{"compound": "Ag₂SnSeS₂", "space_group": "Cmc2₁", "system": "(100)-oriented surface", "method": "HSE06, as a correction to r²SCAN+rVV10", "ionisation energy by HSE06 [eV]": 5.84, "electron affinity by HSE06 at the most stable face [eV]": 4.70}
{"compound": "beta-NiUO₄", "system": "(001)-oriented surface", "method": "HSE06, as a correction to r²SCAN+U+rVV10", "ionisation energy by HSE06 [eV]": 7.62, "electron affinity by HSE06 at the most stable face [eV]": 4.41}
{"compound": "PdHfF6", "space_group": "R-3", "system": "(01-12) surface", "method": "HSE06, as a correction to r²SCAN+rVV10", "ionisation energy by HSE06 [eV]": 9.55, "electron affinity by HSE06 at the most stable face [eV]": 5.15}
{"compound": "sodalite-type Cd₄Al₆O₁₂Te", "system": "(210)-oriented surface, against: InP", "method": "HSE06, as a correction to r²SCAN+rVV10", "ionisation energy by HSE06 [eV]": 7.58, "electron affinity by HSE06 [eV]": 3.66}
{"compound": "Ag2ZnSiS4", "space_group": "Pc", "system": "(010) surface", "method": "HSE06, as a correction to r²SCAN+rVV10", "ionisation energy by HSE06 [eV]": 6.69, "electron affinity by HSE06 [eV]": 3.69}
{"compound": "BaZrTe3", "space_group": "Pnma", "system": "(101) surface", "method": "HSE06, as a correction to r²SCAN+rVV10", "ionisation energy by HSE06 [eV]": 4.73, "electron affinity by HSE06 [eV]": 4.41}
{"compound": "K₂HgSnSe₄", "space_group": "I-42m", "system": "(110)-oriented surface, atoms: as cut", "method": "HSE06, as a correction to r²SCAN+rVV10", "ionisation energy by HSE06 [eV]": 3.38, "electron affinity by HSE06 [eV]": 0.87}
{"compound": "RbCd(NO₃)Cl₂", "space_group": "P6₃/mmc", "system": "(11-20)-oriented surface", "method": "HSE06, as a correction to r²SCAN+rVV10", "ionisation energy by HSE06 [eV]": 8.13, "electron affinity by HSE06 [eV]": 3.08}
{"compound": "NaInO2", "space_group": "R-3m", "system": "(10-14) surface", "method": "HSE06, as a correction to r²SCAN+rVV10", "ionisation energy by HSE06 [eV]": 6.05, "electron affinity by HSE06 at the most stable face [eV]": 2.24}
{"compound": "SrBiFeTiO6", "space_group": "R3", "system": "(11-20) surface", "method": "HSE06, as a correction to r²SCAN+U+rVV10", "remark": "a learned potential puts a cut that couldn't be used 0.14 J/m² lower", "ionisation energy by HSE06 [eV]": 7.17, "electron affinity by HSE06 at the most stable face [eV]": 3.56}
{"compound": "half-Heusler TiNiSn", "space_group": "F-43m", "system": "(111) surface", "method": "HSE06, as a correction to r²SCAN+rVV10", "remark": "from the mean of two faces 0.6 eV apart", "ionisation energy by HSE06 [eV]": 4.16, "electron affinity by HSE06 at the most stable face [eV]": 3.55}
{"compound": "chalcopyrite cadmium silicon phosphide", "system": "(110)-oriented surface", "method": "HSE06, as a correction to r²SCAN+rVV10", "ionisation energy by HSE06 [eV]": 5.81, "electron affinity by HSE06 at the most stable face [eV]": 3.83}
{"compound": "strontium hexafluoroarsenate (Sr(AsF₆)₂)", "space_group": "P-4m2", "system": "(001)-oriented surface", "method": "HSE06, as a correction to r²SCAN+rVV10", "ionisation energy by HSE06 [eV]": 12.26, "electron affinity by HSE06 at the most stable face [eV]": 4.01}
{"compound": "orthorhombic thulium cobaltite", "system": "(121)-oriented surface", "method": "HSE06, as a correction to r²SCAN+rVV10", "remark": "4f levels left out", "ionisation energy by HSE06 [eV]": 7.76, "electron affinity by HSE06 at the most stable face [eV]": 4.52}
{"compound": "orthorhombic bismuth chromite", "system": "(100)-oriented surface", "method": "HSE06, as a correction to r²SCAN+U+rVV10", "remark": "about 0.8 eV less on a face of like energy", "ionisation energy by HSE06 [eV]": 5.81, "electron affinity by HSE06 [eV]": 2.49}
{"compound": "Tl₂PbCr₂O₈", "space_group": "R-3m", "system": "(0001)-oriented surface", "method": "HSE06, as a correction to r²SCAN+rVV10", "remark": "the crystal distorts in a learned potential", "ionisation energy by HSE06 [eV]": 6.28, "electron affinity by HSE06 [eV]": 3.34}
{"compound": "cadmium metagermanate ilmenite", "space_group": "R-3", "system": "(01-12)-oriented surface, against: water", "method": "HSE06, as a correction to r²SCAN+rVV10", "ionisation energy by HSE06 [eV]": 7.70, "electron affinity by HSE06 [eV]": 4.27}
{"compound": "Ge₄Te₃Se", "space_group": "P2/c", "system": "(010)-oriented surface", "method": "HSE06, as a correction to r²SCAN+rVV10", "remark": "about 0.4 eV less on a face of like energy; the crystal distorts in a learned potential", "ionisation energy by HSE06 [eV]": 4.58, "electron affinity by HSE06 at the most stable face [eV]": 3.99}
{"compound": "Ca3WO6", "space_group": "R-3", "system": "(11-20) surface", "method": "HSE06, as a correction to r²SCAN+rVV10", "remark": "from the mean of two faces 0.8 eV apart; about 0.6 eV less on a face of like energy", "ionisation energy by HSE06 [eV]": 6.25, "electron affinity by HSE06 [eV]": 1.34}
{"compound": "BiInO₄", "space_group": "P2₁/c", "system": "(11-1)-oriented surface", "method": "HSE06, as a correction to r²SCAN+rVV10", "remark": "a learned potential puts a cut that couldn't be used 0.09 J/m² lower", "ionisation energy by HSE06 [eV]": 8.88, "electron affinity by HSE06 at the most stable face [eV]": 7.52}
{"compound": "BaCdOTe", "space_group": "P6₃mc", "system": "(10-10)-oriented surface", "method": "HSE06, as a correction to r²SCAN+rVV10", "ionisation energy by HSE06 [eV]": 4.95, "electron affinity by HSE06 [eV]": 2.30}
{"compound": "Mg₂ZnS₃", "space_group": "Cc", "system": "(010)-oriented surface, atoms: as cut", "method": "HSE06, as a correction to r²SCAN+rVV10", "ionisation energy by HSE06 [eV]": 6.18, "electron affinity by HSE06 [eV]": 2.02}
{"compound": "CsYCdSe3", "space_group": "Cmcm", "system": "(010) surface", "method": "HSE06, as a correction to r²SCAN+rVV10", "ionisation energy by HSE06 [eV]": 3.60, "electron affinity by HSE06 at the most stable face [eV]": 0.52}
{"compound": "BaSr₁₅O₁₆", "space_group": "Im-3m", "system": "(100)-oriented surface", "method": "HSE06, as a correction to r²SCAN+rVV10", "ionisation energy by HSE06 [eV]": 4.41, "electron affinity by HSE06 at the most stable face [eV]": -0.13}
{"compound": "palladium phosphide sulfide (PdPS)", "space_group": "Pbcn", "system": "(100)-oriented surface", "method": "HSE06, as a correction to r²SCAN+rVV10", "ionisation energy by HSE06 [eV]": 6.05, "electron affinity by HSE06 [eV]": 4.29}
{"compound": "rubidium tetrafluoromanganate(II) (Rb₂MnF₄)", "space_group": "I4/mmm", "system": "(001)-oriented surface", "method": "HSE06, as a correction to r²SCAN+U+rVV10", "ionisation energy by HSE06 [eV]": 4.67, "electron affinity by HSE06 at the most stable face [eV]": -0.31}
{"compound": "Cd₃Te₂S", "space_group": "Imm2", "system": "(100)-oriented surface, against: TiO2", "method": "HSE06, as a correction to r²SCAN+rVV10", "ionisation energy by HSE06 [eV]": 5.86, "electron affinity by HSE06 [eV]": 4.44}
{"compound": "CuPt-ordered GaAlAs₂", "system": "(01-18)-oriented surface", "method": "HSE06, as a correction to r²SCAN+rVV10", "ionisation energy by HSE06 [eV]": 5.53, "electron affinity by HSE06 at the most stable face [eV]": 3.76}
{"compound": "CdZn₂Se₃", "space_group": "Cc", "system": "(010)-oriented surface", "method": "HSE06, as a correction to r²SCAN+rVV10", "ionisation energy by HSE06 [eV]": 6.24, "electron affinity by HSE06 at the most stable face [eV]": 4.11}
{"compound": "BeInAlTe4", "space_group": "I-4", "system": "(100) surface, against: ZnTe", "method": "HSE06, as a correction to r²SCAN+rVV10", "ionisation energy by HSE06 [eV]": 6.21, "electron affinity by HSE06 [eV]": 4.46}
{"compound": "CuZn₂GaTe₄", "space_group": "I-42m", "system": "(110)-oriented surface", "method": "HSE06, as a correction to r²SCAN+rVV10", "ionisation energy by HSE06 [eV]": 5.36, "electron affinity by HSE06 [eV]": 3.60}
{"compound": "beta-Ga2Se3", "space_group": "Cc", "system": "(010) surface", "method": "HSE06, as a correction to r²SCAN+rVV10", "ionisation energy by HSE06 [eV]": 5.84, "electron affinity by HSE06 at the most stable face [eV]": 3.91}